DFT results

According to DFT (r2SCAN), the tantalum boride Ta2B (space group I4/m) has a calculated energy band gap of 0.00 eV. When Ta2B (C16 (Al2Cu type), I4/mcm) is measured, the band gap is 0 eV (a metal, no gap).
According to DD-r2SCANH with spin-orbit coupling, the barium thorium oxide Ba2ThO4 (space group Pbam) has a calculated energy band gap of 5.32 eV.
At the hybrid DFT (HSE06) level, SnZn16Si7O40 (space group Cm) shows a calculated energy band gap of 3.97 eV.
At the DD-r2SCANH with spin-orbit coupling level, Te3SeO8 (space group P-1) shows a calculated energy band gap of 4.59 eV.
According to hybrid DFT (HSE06), AlCdSbS (space group I2_12_12_1) has a calculated energy band gap of 1.45 eV.
According to r2SCAN+rVV10, K2NiF4-type MgK2F4 has a calculated energy band gap of 7.49 eV.
At the G0W0 with spin-orbit coupling level, the strontium aluminum oxide SrAl4O7 (space group C2/c) shows a calculated energy band gap of 6.96 eV. When SrAl4O7 (C2/c) is measured, the optical gap is 5.11 eV (powder, doped with 15% Dy3+, combustion synthesis, UV absorption).
According to hybrid DFT (HSE06), Na3OI (space group P6_3/mmc) has a calculated energy band gap of 3.17 eV.